1. HfTa5C3Si3 [Cm, no. 8]: PBE computed VBM–CBM gap 0.00 eV